Task: estimate the r²SCAN result for Mn2CrGa intermetallic (P4/mmm, tetragonal).
Answer: Mn atomic magnetic moment μ(Mn) 3.71 μ_B, Cr atomic magnetic moment μ(Cr) -3.10 μ_B and Ga atomic magnetic moment μ(Ga) -0.09 μ_B

Q: What does r²SCAN+U give for Ra2La3Cu2AmO10 (Amm2)?
A: The Am atomic magnetic moment μ(Am) is 5.35 μ_B.

Task: estimate the r²SCAN result for SrNpZrO6 (P-31c).
Answer: Np atomic magnetic moment μ(Np) 1.01 μ_B and O atomic magnetic moment μ(O) -0.04 μ_B

Task: estimate the r²SCAN+U result for K4PuO5 (P-1).
Answer: Pu atomic magnetic moment μ(Pu) 2.09 μ_B

Task: estimate the r²SCAN+rVV10 result for cesium cerium yttrium sulfide (Cs3CeY2S6) (C2/m, monoclinic).
Answer: Ce atomic magnetic moment μ(Ce) 0.99 μ_B

Task: estimate the r²SCAN+U result for ZnNiMnF6 (P-31c).
Answer: Ni atomic magnetic moment μ(Ni) -1.74 μ_B and Mn atomic magnetic moment μ(Mn) 4.30 μ_B

Q: What does r²SCAN give for ZrCo4Ga intermetallic (F-43m, cubic)?
A: The Zr atomic magnetic moment μ(Zr) is -0.34 μ_B, the Co atomic magnetic moment μ(Co) is 1.81 μ_B and the Ga atomic magnetic moment μ(Ga) is 0.05 μ_B.

Q: What does r²SCAN+rVV10 give for yttrium indium phosphide (Y3InP) (Pnma, orthorhombic)?
A: The In atomic magnetic moment μ(In) is -0.04 μ_B.

Q: What does r²SCAN give for CoMnFeS4 (P4122)?
A: The Co atomic magnetic moment μ(Co) is -2.05 μ_B, the Mn atomic magnetic moment μ(Mn) is 3.64 μ_B and the Fe atomic magnetic moment μ(Fe) is 3.45 μ_B.

Q: What does r²SCAN give for CrNpOSe2 (C2/m)?
A: The Np atomic magnetic moment μ(Np) is 3.32 μ_B.

Task: estimate the r²SCAN+rVV10 result for Eu4I6O (P6_3mc, hexagonal).
Answer: O atomic magnetic moment μ(O) -0.09 μ_B

Task: estimate the r²SCAN+rVV10 result for CsMgPdCl6 (C2).
Answer: Pd atomic magnetic moment μ(Pd) 0.54 μ_B